Calculated properties

| crystal | symmetry | case | method | remark | result | measured |
|---|---|---|---|---|---|---|
| Fe5Hf | F-43m, no. 216 | neutral Hf on the Fe site (Hf_Fe) (16-fold site), 24 atoms per supercell | PBEsol+DMFT | - | largest lasting moment of a d shell in the paramagnet 2.421 μB; largest instantaneous moment of a d shell 2.698 μB | - |
| VCl2I | Amm2 | - | HSE06+D3(BJ) | - | largest spin moment on one atom 1.865 μB | - |
| Ni2Pt5CoFe2 | P2/m, no. 10 | neutral Pt-site vacancy (V_Pt) (next to 6 Fe, 2 Ni and 4 Pt), 40 atoms per supercell | r2SCAN | - | density of states within about 0.4 eV of the Fermi level 0.707 states/eV per atom; spin polarisation near the Fermi level -56.17 %; net spin moment of the cell 49.54 μB; largest spin moment on one atom 3.422 μB | - |
| BaAl2S4 | I422 | - | HSE06 | - | theoretical band gap 4.90 eV | BaAl2S4 (cubic, Pa-3): band gap = 4.1 eV |
| BaCaBiBr | R-3m | - | PET-MAD-S 1.6 (machine-learned potential) | - | bulk modulus 27 GPa | - |
| CsAcS2 | R3m | (11-20) surface, 6.6 Å film | HSE06 | - | surface energy 0.59 J/m² | - |
| Sn4AuPd2(110) slab | C2/m, no. 12 | film thickness 7.5 Å | vdW-DF-cx | doubtful | density of states within about 0.2 eV of the Fermi level 0.502 states/eV per atom | - |
| ordered AgCl0.5Br0.5(110) slab | I-42d, no. 122 | film thickness 4.2 Å | HSEsol | - | electron affinity 3.51 eV | - |
| ordered In0.875Ga0.125Se0.875S0.125 | Pm, no. 6 | neutral In-site vacancy (V_In) (site 6 of 7), 32 atoms per supercell, pure elements as reference | HSE06+D3(BJ) | doubtful: it includes the strain energy of another functional's geometry | formation energy 3.02 eV | - |
| Sn5AlMn6Zr | P-6m2, no. 187 | Sb replacing Sn (Sb_Sn) (site 2 of 4), x_Sb = 6.67% | PBEsol+DMFT | - | largest lasting moment of a d shell in the paramagnet 2.205 μB; largest instantaneous moment of a d shell 2.788 μB | - |
| InScYN3 | C2, no. 5 | neutral In-site vacancy (V_In) (site 2 of 2), 48 atoms per supercell, pure elements as reference | LDA | doubtful: it includes the strain energy of another functional's geometry | formation energy 4.89 eV | - |
| GaAg2Y3 | C2/m, no. 12 | - | PBEsol | - | volume 22.7 Å³ per atom | - |
| AlGa5InP7 | Imm2, no. 44 | neutral Ga-site vacancy (V_Ga) (site 1 of 5), 28 atoms per supercell, pure elements as reference | LDA | doubtful: it includes the strain energy of another functional's geometry | formation energy 4.58 eV | - |
| Ni14FeMn | P4/mmm, no. 123 | neutral Mn on the Ni site (Mn_Ni) (site 2 of 5), 32 atoms per supercell | r2SCAN | - | density of states within about 0.4 eV of the Fermi level 0.838 states/eV per atom; spin polarisation near the Fermi level -63.99 %; net spin moment of the cell 35.78 μB; largest spin moment on one atom 3.597 μB | - |
| AlNiRh2 | P4/mmm, no. 123 | Si replacing Al (Si_Al), site fraction 1/8 | MACE-MPA-0 (machine-learned potential) | - | substitution energy 0.16 eV | - |
| GaRhO4(100) slab | I4_1md, no. 109 | film thickness 9.5 Å | r2SCAN | - | work function 7.16 eV | - |